Computed values

Task: estimate the r2SCAN+rVV10 result for regular Ga-O bond near the a-HfO2/a-InGa3Zn2O8 interface (2.2 Å into the amorphous InGa3Zn2O8 from interface 1, total charge 0, reaction: Ga-O + H2 → Ga-H + H-O) (remark: one path at one site in one model; the bonds that change differ from those named; not checked against measurements).
Answer: energy change from the isolated neutral site and gaseous H2 to the initial state 0.23 eV, apparent reaction barrier measured from the isolated neutral site and gaseous H2 1.61 eV and energy of the final state with respect to the neutral site plus free H2 0.22 eV

Q: What does PBEsol + Kubo-Greenwood give for randomly distributed O interstitials in MoSi2 (space group I4/mmm, No. 139) (defect-to-lattice-site ratio 12.2:100, frozen ions, orientationally averaged) (remark: not checked against measurements; the true value may be far higher, owing to localization; it may even be an insulator; the host has few or slow carriers, so it may be off severalfold; a cell changed shape, which a film might not allow; not fully relaxed)?
A: The electrical resistivity in the T → 0 limit is 883 μΩ·cm and the residual electrical resistivity normalized by defect concentration is 73 μΩ cm per % of sites.

Task: estimate the a mean-field microkinetic model on RPBE//rev-vdW-DF2 (worse than guessing on published processes) result for thermal ALD of NiSi2 on Si-terminated NiSi2(111) from Ni(iPr-dad)2, then SiH4 (doses: 10 Pa for 2 s then 100 Pa for 10 s, with 5 s purges, iPr-dad: 1,4-diisopropyl-1,4-diazabutadiene) (remark: this model missed its lab check; growth from the precursor alone may be false; the model has no sink for the precursor's carbon, so any that stays limits growth; no growth of NiSi2; that may be false, as this functional puts deposition too far uphill).
Answer: net Ni growth per cycle at 400 °C 0.00 atoms/nm² and net Si growth per cycle at 400 °C 0.00 atoms/nm²

Q: What does RPBE//rev-vdW-DF2 give for SiFI2 on Ru/Si-terminated RuSi(110) (CsCl prototype) (remark: the same calculation in rev-vdW-DF2 missed its lab check)?
A: The formation energy with HF(g), SiH4(g), HI(g) and H2(g) as reference species is -3.27 eV.

Q: What does harmonic transition-state theory on RPBE//rev-vdW-DF2 give for cyclo[C(CHCH)CH(O)CHCHCHCH](ads) + O(ads) → cyclo[C(CHC)CH(O)CHCHCHCH](ads) + OH(ads) on Ru(10-11)?
A: The lg(kf/s⁻¹) at 200 °C, site-normalised, unit coverages is 0.4, the lg(kf/s⁻¹) at 300 °C, site-normalised, unit coverages is 2.5, the lg(kf/s⁻¹) at 400 °C, site-normalised, unit coverages is 4.0 and the base-10 logarithm of the per-site reverse rate constant in s⁻¹ at 300 °C and unit coverages is 3.8.

Q: What does HSE06 on r2SCAN geometries give for a Ga atom (with a share of the trapped electrons; neighbours O at 1.86, 1.90 and 1.97 Å; nearest metal Zn at 2.46 Å; 3.35 Å from the defect) at interstitial H (charge -1; as a hydroxyl; nearest metals Ga at 2.3 Å, Zn at 2.8 Å, Ga at 3.0 Å, Ga at 3.1 Å and Ga at 3.1 Å) in amorphous oxide of Ga and Zn in the atomic ratio 5:1 (remark: such values missed their lab check; a learned potential made the glass; metals trap two of the electrons, and in HSE06 such forms are almost never as stable as charge +1)?
A: The nuclear quadrupole coupling constant C_Q of ⁷¹Ga is -28.4 MHz and the EFG asymmetry parameter η is 0.75.

Q: What does RPBE on r2SCAN geometries give for carbon on the silicon sublattice at the (001) stacking fault in TiSi2 (space group Fddd, No. 70) (R = 1/4[110], b < a < c setting) (remark: not checked against measurements; a lower structure may be missing)?
A: The ΔE_seg (site adjacent to the fault plane, nearest position, negative = segregation favored) is -0.493 eV.

Q: What does LAK on r2SCAN geometries give for an O atom (bonded to 3 In; 3.03 Å from the defect) (the higher in coupling of 2 such) at an O vacancy (charge 0; the missing O was bonded to 4 In; nearest metals In at 1.6 Å, In at 1.8 Å, In at 2.2 Å, In at 2.5 Å and In at 3.6 Å) in amorphous In2O3 (remark: such values missed their lab check; a learned potential made the glass)?
A: The ¹⁷O quadrupolar coupling constant C_Q is 3.48 MHz.

Task: estimate the RPBE on rescaled r2SCAN geometries result for cleavage along a (111) plane doped with Ru at Cu sites in Cu (space group Fm-3m, No. 225) (4.52 Ru atoms/nm² (1 per 4 primitive surface cells), charge-neutral supercell, cleaved between atomic layers 2.06 Å apart) (remark: not checked against measurements).
Answer: change in work of separation per Ru solute atom vs. the undoped crystal, without surface relaxation 0.43 eV, ideal cleavage strength (rigid separation, estimated at the opening where the r2SCAN stress peaks) 20.1 GPa and relative change in peak traction compared with the pure crystal, estimated at the r2SCAN peak opening 15.7 %

Q: What does LAK on r2SCAN geometries give for germanium (space group Fd-3m) substitutionally doped with thallium to 3.4×10²⁰ atoms/cm³ (0.781 atomic percent) (periodic array of neutral dopants, at the undoped r2SCAN lattice, no spin-orbit coupling, conduction band edge taken at L) (remark: not checked against measurements)?
A: The relative band velocity at EF (doped/undoped, with the dopant-array band-folding correction) is 0.95, the spectral weight retained by the unfolded band at EF is 80 %, the Tl-derived fraction of the band at the Fermi level EF is 4.9 % and the projected weight of the undoped band on the atom to be replaced, at the Fermi surface is 0.8 %.

Task: estimate the r2SCAN meta-GGA result for the 12 O atoms (those within 4 Å of the defect) at an O vacancy holding one H (charge +1; as H on metal; the missing O was bonded to 1 In and 3 Zn; nearest metals In at 2.0 Å, Zn at 2.1 Å, Zn at 2.2 Å, Zn at 2.7 Å and Zn at 3.2 Å) in a-InGaZnO (In:Ga:Zn = 3:1:1) (remark: not checked against measurements; a learned potential made the glass; without the cell's charged background, about 0.2 eV higher per unit of positive charge).
Answer: mean initial-state ΔEB(O 1s) relative to the same atoms with no defect 0.14 eV

Q: What does LAK with a full core hole on r2SCAN geometries give for an O atom (neighbours In at 2.06 Å (which has 5 O), In at 2.06 Å (5 O), In at 2.10 Å (5 O); 3.3 Å from the defect) at an O vacancy (charge 0; the missing O was bonded to 2 In and 1 Ga; nearest metals Ga at 1.6 Å, In at 1.7 Å, In at 2.5 Å, In at 3.5 Å and In at 3.5 Å) in InGaZnO4 (amorphous, quench rate = 270 K/ps) (remark: such values missed their lab check; a learned potential made the glass)?
A: The E_onset(with defect) − E_onset(without defect) for the same atom's O K-edge absorption is 0.00 eV and the centre-of-gravity shift of the O K-edge absorption spectrum with respect to the same atom in the defect-free cell is 0.10 eV.

Q: What does RPBE give for Ir (space group Fm-3m, No. 225) (tensile loading in the [211] direction, uniaxial stress state) (remark: past the first instability in r2SCAN)?
A: The tensile Cauchy stress σ at a strain of 7.5% is 29.5 GPa, the tensile Cauchy stress σ at a strain of 10% is 34.6 GPa, the tensile Cauchy stress σ at a strain of 12.5% is 36.7 GPa, the tensile Cauchy stress σ at a strain of 15% is 36.3 GPa and the tensile Cauchy stress σ at a strain of 17.5% is 34.1 GPa.

Q: What does HSE06 ΔSCF on r2SCAN+rVV10 geometries give for a surface O atom (bonded to H and Hf; 0.5 Å above the adsorbate-free surface's top heavy atom) beside reacted EtOH (split into C2H5O (on Hf) and H (on O)) on bare monoclinic HfO2(001) (coverage 0.95 per nm²) (remark: its lab check passed, but had no case like this; the surface is metastable, as it has a lower form; other products may be lower)?
A: The O 1s core-level binding energy (CLBE, from the surface's pre-adsorption vacuum level, aligned to one measured peak) is 536.65 eV and the binding energy offset of the oxygen 1s photoemission peak from the substrate's own peak is 0.60 eV.

Q: What does r2SCAN+rVV10 give for EtI adsorbed on bare Cu2O(111) (0.81 intact molecules per nm²) (remark: not checked against measurements)?
A: The adsorption energy E_ads (negative = exothermic) is -1.32 eV.

Q: What does r2SCAN+rVV10 give for the reaction Mg* + 2 F* + 2 Al(CH3)3(g) → Mg vacancy + Mg(CH3)2(g) + 2 AlF(CH3)2(g) at a top Mg atom (originally bonded to 5 F) on MgF2(110) (1.58 nm² cell) (remark: this method missed its lab check on which materials etch)?
A: The ΔE_overall per atom removed is 6.14 eV.

Task: estimate the transition-state theory on r2SCAN+rVV10 result for the reaction N-H* + Hf(OtBu)4 → N-Hf(OtBu)3* + tBuOH (Hf(OtBu)4 = tetrakis(tert-butoxo)hafnium) on AlN(0001) with 0.75 ML NH2 + 0.25 ML NH3 on the surface Al atoms (supercell area 1.00 nm², p_gas = 10 Pa) (remark: this method missed its lab check on sticking probabilities; crowded by its periodic images; the polar slab has an unscreened field).
Answer: log10 of the net turnover frequency in s⁻¹ at 150 °C, neglecting competing reactions -7.3, log10 of the net turnover frequency in s⁻¹ at 250 °C, neglecting competing reactions -7.2, log10 of the net turnover frequency in s⁻¹ at 350 °C, neglecting competing reactions -7.3 and log10 of the net turnover frequency in s⁻¹ at 450 °C, neglecting competing reactions -7.3

Task: estimate the r2SCAN+rVV10 result for Mo(CO)6 adsorbed on bare monoclinic WO3(001) (coverage 0.92 per nm², intact).
Answer: shortest adsorbate–surface O–W distance 2.59 Å, largest adsorption-induced change in Mo-C bond length -0.034 Å and largest adsorption-induced change in C-O bond length 0.014 Å

Task: estimate the HSE06 on r2SCAN+rVV10 geometries result for rock-salt GaN co-doped with 33.3 at.% Zn and 16.7 at.% Ta (cation basis) (relaxed lattice parameters and positions (zero stress), one Ga24Zn16Ta8N48 SQS, no configurational averaging) (remark: not checked against measurements).
Answer: valence-band maximum relative to that of the wurtzite phase, aligned at the anions -0.64 eV and conduction-band offset relative to the wurtzite phase, aligned at the anions -0.31 eV

Task: estimate the rev-vdW-DF2 result for the elementary step CH3N(CH3)CH2CHN(CH3)CH3* + O* → CH3N(CH3)CH2CN(CH3)CH3* + OH* on Ni(111) (remark: this method missed its lab check).
Answer: reaction barrier referenced to the separately adsorbed reactants 1.27 eV

Task: estimate the ωB97M-V//r2SCAN+rVV10 result for the reaction Ru(tmm)(CO)3 → Ru(tmm)(CO)2* + CO (Ru(tmm)(CO)3 = tricarbonyl(trimethylenemethane)ruthenium) at a full inhibitor layer of dichlorodimethylsilane (bound by SiMe2Cl2 + H* → SiC2H6Cl* + HCl; 2.6 per nm²), less one molecule per cell, on NH2/NH-terminated amorphous Si3N4 (4.3 NH2/nm², 4.3 NH/nm²) (slab cell with a surface area of 1.16 nm²) (remark: not checked against measurements; its edge-sharing tetrahedra may be unusually reactive; one patch of a glass that a learned potential made; the slab has a lower form).
Answer: ΔE, separated reactants → adsorbed products 0.48 eV and ΔE, separated reactants → separated products 0.57 eV

Q: What does LAK on r2SCAN geometries give for a Ga atom (bonded to 4 O; to 5 O without the defect; 2.36 Å from the defect) at an O vacancy (charge 0; the missing O was bonded to 1 In and 3 Ga; nearest metals Ga at 1.4 Å, Ga at 1.5 Å, Ga at 2.4 Å, In at 2.4 Å and Ga at 3.2 Å) in amorphous In-Ga-Zn oxide (In:Ga:Zn = 1:3:2) (remark: such values missed their lab check; a learned potential made the glass)?
A: The nuclear quadrupole coupling constant C_Q of ⁷¹Ga is -12.7 MHz.

Q: What does harmonic transition-state theory on rev-vdW-DF2 give for the elementary step CHCCCH2CHC* + O* → CHCCCHCHC* + OH* on Rh(211) (remark: this method missed its lab check on barriers)?
A: The lg(kf/s⁻¹) at 200 °C, site-normalised, unit coverages is 1.7, the lg(kf/s⁻¹) at 300 °C, site-normalised, unit coverages is 3.7, the lg(kf/s⁻¹) at 400 °C, site-normalised, unit coverages is 5.1 and the base-10 logarithm of the per-site reverse rate constant in s⁻¹ at 300 °C and unit coverages is 1.2.

Task: estimate the r2SCAN+rVV10 on rev-vdW-DF2 geometries result for an ordered monolayer of the carboxylic acid C11H5F17O2 (R-COOH → RCOO* + H*, R = 1H,1H,2H,2H-perfluorodecyl, H* on a surface anion) on adsorbate-free monoclinic ZrO2(-111) surface (packing density 2.25 molecules/nm², 1 per supercell) (remark: not checked against measurements).
Answer: SAM formation energy per molecule vs the unfunctionalized surface and gas-phase precursor (negative if exothermic) -3.33 eV